a dielectric-dependent hybrid + SOC gives a lead metastannate/Pb<sub>0.5</sub>Sr<sub>0.5</sub>HfO<sub>3</sub> heterostructure, coherently strained to (001)-oriented PbSnO<sub>3</sub> a valence band step from Pb0.5Sr0.5HfO3 to PbSnO3 of -0.257 eV, a computed E<sub>g</sub>(PbSnO<sub>3</sub>) of 3.003 eV and a computed E<sub>g</sub>(Pb0.5Sr0.5HfO3) of 4.212 eV.
HSE06 + SOC predicts that a Ga<sub>0.875</sub>Al<sub>0.125</sub>N/Ga<sub>0.6875</sub>Al<sub>0.3125</sub>N heterostructure, coherently strained to (0001)-oriented AlN (remark: this method failed a lab check: barrier for holes) has a valence band step from Ga0.6875Al0.3125N to Ga0.875Al0.125N of 0.151 eV.
HSE06 + SOC predicts that a MgTe<sub>0.375</sub>S<sub>0.625</sub>/AlSb<sub>0.5</sub>P<sub>0.5</sub> heterostructure, coherently strained to (110)-oriented InP has a valence band step from AlSb0.5P0.5 to MgTe0.375S0.625 of -1.148 eV, a computed E<sub>g</sub>(MgTe0.375S0.625) of 2.818 eV and a computed E<sub>g</sub>(AlSb0.5P0.5) of 1.453 eV.
a dielectric-dependent hybrid + SOC predicts that a LaY<sub>0.25</sub>Sc<sub>0.75</sub>O<sub>3</sub>/lanthanum indate heterostructure, coherently strained to (001)-oriented Ba<sub>0.5</sub>Pb<sub>0.5</sub>SnO<sub>3</sub> has a valence band step from LaInO3 to LaY0.25Sc0.75O3 of -0.184 eV, a computed E<sub>g</sub>(LaY0.25Sc0.75O3) of 6.271 eV and a computed E<sub>g</sub>(LaInO<sub>3</sub>) of 4.824 eV.
a dielectric-dependent hybrid + SOC gives a β-Ga<sub>2</sub>O<sub>3</sub>/β-AlGaO<sub>3</sub> heterostructure, coherently strained to (−201)-oriented β-Al<sub>0.75</sub>Ga<sub>1.25</sub>O<sub>3</sub> (remark: this method failed a lab check: barrier for holes) a valence band step from β-AlGaO<sub>3</sub> to β-Ga<sub>2</sub>O<sub>3</sub> of 0.206 eV.
HSE06 + SOC predicts that an aluminum arsenide/Cd<sub>0.25</sub>Mg<sub>0.75</sub>S<sub>0.9375</sub>Te<sub>0.0625</sub> heterostructure, coherently strained to (110)-oriented GaAs has a valence band step from Cd<sub>0.25</sub>Mg<sub>0.75</sub>S<sub>0.9375</sub>Te<sub>0.0625</sub> to AlAs of 1.278 eV, a computed E<sub>g</sub>(AlAs) of 1.969 eV and a computed E<sub>g</sub>(Cd<sub>0.25</sub>Mg<sub>0.75</sub>S<sub>0.9375</sub>Te<sub>0.0625</sub>) of 3.084 eV.
HSE06 + SOC gives a Ga<sub>0.3125</sub>Al<sub>0.6875</sub>N/Ga<sub>0.5625</sub>Al<sub>0.4375</sub>N heterostructure, coherently strained to (0001)-oriented Al<sub>0.625</sub>Ga<sub>0.375</sub>N (remark: this method failed a lab check: barrier for holes) a valence band step from Ga0.5625Al0.4375N to Ga0.3125Al0.6875N of -0.180 eV.
a dielectric-dependent hybrid + SOC predicts that a β-Ga<sub>1.75</sub>Al<sub>0.25</sub>O<sub>3</sub>/β-Al<sub>0.5</sub>In<sub>0.25</sub>Ga<sub>1.25</sub>O<sub>3</sub> heterostructure, coherently strained to (010)-oriented β-Ga<sub>2</sub>O<sub>3</sub> (remark: this method failed a lab check: barrier for holes) has a valence band step from β-Al0.5In0.25Ga1.25O3 to β-Ga1.75Al0.25O3 of -0.069 eV.